Calculated properties

## Ca3MgF8 (Immm), constrained to the MgCd3F8 lattice
r²SCAN results
mean nearest-neighbour (NN) spacing: 2.080 Å
⟨d⟩ from the Ca site to its 6 NNs: 2.230 Å

## Mg4NiRh (Cmmm), -3% biaxial strain in the (010) plane, other dimensions held
r²SCAN results
mean nearest-neighbour (NN) spacing: 2.582 Å
shortest center-to-vertex distance in the Rh coordination polyhedron: 2.588 Å
longest Rh–neighbour distance in the first coordination sphere: 2.629 Å

## CaTiZnGa (F-43m), constrained to the CaScZnGa lattice
r²SCAN results
mean nearest-neighbour (NN) spacing: 3.013 Å
⟨d⟩ from the Ti site to its 8 NNs: 3.013 Å

## Li2AgSbS4 (I-42m), on the lattice of Li2AgAsS4
r²SCAN results
mean nearest-neighbour (NN) spacing: 2.365 Å
⟨d⟩ from the Sb site to its 4 NNs: 2.340 Å

## ZrSn3S3Se5 (P3m1), constrained to the TiSn3S3Se5 lattice
r2SCAN+rVV10 results
mean nearest-neighbour (NN) spacing: 2.629 Å
⟨d⟩ from the Zr site to its 6 NNs: 2.623 Å

## HfZrPtSe6 (P3m1), +2.25% shear strain between [11-20] and [1-100]
r2SCAN+D3(BJ) results
mean nearest-neighbour (NN) spacing: 2.612 Å
shortest center-to-vertex distance in the Zr coordination polyhedron: 2.672 Å
longest Zr–neighbour distance in the first coordination sphere: 2.692 Å

## In3SbTe2 (Immm), on the lattice of Sc3SbTe2
r²SCAN results
mean nearest-neighbour (NN) spacing: 2.913 Å
⟨d⟩ from the In site to its 6 NNs: 2.946 Å

## CaRhCu4 (F-43m), on the lattice of CaAgCu4
r²SCAN results
mean nearest-neighbour (NN) spacing: 2.646 Å
⟨d⟩ from the Rh site to its 16 NNs: 2.979 Å

## PbGe (Cm), on the lattice of SnGe
GGA-PBEsol results
mean nearest-neighbour (NN) spacing: 2.704 Å
⟨d⟩ from the Pb site to its 4 NNs: 3.052 Å

## VMoSSe3 (P3m1), constrained to the NbMoSSe3 lattice
r2SCAN+D3(BJ) results
mean nearest-neighbour (NN) spacing: 2.483 Å
⟨d⟩ from the V site to its 6 NNs: 2.493 Å

## FrRbAg2Te2 (P-3m1), sheared by +2.25% between the [11-20] and [1-100] axes
HSE results
mean nearest-neighbour (NN) spacing: 3.159 Å
shortest center-to-vertex distance in the Rb coordination polyhedron: 3.783 Å
longest Rb–neighbour distance in the first coordination sphere: 3.851 Å

## WO3 (P4/nmm), +3% shear strain between [001] and [110]
HSE results
mean nearest-neighbour (NN) spacing: 1.807 Å
shortest center-to-vertex distance in the O coordination polyhedron: 1.725 Å
longest O–neighbour distance in the first coordination sphere: 1.889 Å

## C54 TiSi2 (Fddd), +2% biaxial strain in the (010) plane, other dimensions held
r²SCAN results
mean nearest-neighbour (NN) spacing: 2.575 Å
shortest center-to-vertex distance in the Ti coordination polyhedron: 2.594 Å
longest Ti–neighbour distance in the first coordination sphere: 2.780 Å

## Y3SbSe2 (Immm), constrained to the Y3SbTe2 lattice
r²SCAN results
mean nearest-neighbour (NN) spacing: 3.072 Å
⟨d⟩ from the Se site to its 6 NNs: 3.083 Å

## NbCuZn (Cmcm), constrained to the NbIrZn lattice
GGA-PBEsol results
mean nearest-neighbour (NN) spacing: 2.604 Å
⟨d⟩ from the Cu site to its 9 NNs: 2.655 Å

## lead bromide (PbBr2) (Pnma), constrained to the PbCl2 lattice
GGA-PBEsol results
mean nearest-neighbour (NN) spacing: 2.959 Å
average distance from the Br site to its first coordination shell: 3.008 Å

## Zr2AlN (R-3m), constrained to the Ti2AlN lattice
GGA-PBEsol results
mean nearest-neighbour (NN) spacing: 2.286 Å
⟨d⟩ from the Zr site to its 3 NNs: 2.135 Å

## silver aluminum selenide (AgAlSe2) (P-4m2), ε_biax = +1.5% in the (001) plane, all other strains zero
r²SCAN results
mean nearest-neighbour (NN) spacing: 2.493 Å
shortest center-to-vertex distance in the Al coordination polyhedron: 2.433 Å
longest Al–neighbour distance in the first coordination sphere: 2.433 Å

## Ni2In3 (P-3m1), under uniaxial strain of +1.6% in the [11-20] direction, other dimensions fixed
r²SCAN results
mean nearest-neighbour (NN) spacing: 2.628 Å
shortest center-to-vertex distance in the Ni coordination polyhedron: 2.624 Å
longest Ni–neighbour distance in the first coordination sphere: 2.969 Å

## Sc6Ga2C (Fm-3m), on the lattice of Sc6Ga2O
r²SCAN results
mean nearest-neighbour (NN) spacing: 2.379 Å
⟨d⟩ from the C site to its 6 NNs: 2.174 Å

## NbPtSi (P63mc), constrained to the HfPtSi lattice
r²SCAN results
mean nearest-neighbour (NN) spacing: 2.592 Å
⟨d⟩ from the Nb site to its 14 NNs: 3.000 Å

## Nb3N (P-6m2), on the lattice of Re3N
r²SCAN results
mean nearest-neighbour (NN) spacing: 2.271 Å
average distance from the Nb site to its first coordination shell: 2.557 Å

## HfZr4Cu (P4/mmm), on the lattice of HfZr4Ag
r²SCAN results
mean nearest-neighbour (NN) spacing: 3.041 Å
⟨d⟩ from the Cu site to its 12 NNs: 2.991 Å

## TiNbRu2 (P4/mmm), sheared by +3.6% between the [100] and [001] axes
r²SCAN results
mean nearest-neighbour (NN) spacing: 2.652 Å
shortest center-to-vertex distance in the Ru coordination polyhedron: 2.652 Å
longest Ru–neighbour distance in the first coordination sphere: 2.743 Å